First-principles data

[r2SCAN] α-Si3N4, interstitial Ag (remark: this charge state isn't settled): nearest-neighbour Ag–Si distance, charge state -1 = 2.51 Å, nearest-neighbour Ag–N distance, charge state -4 = 2.48 Å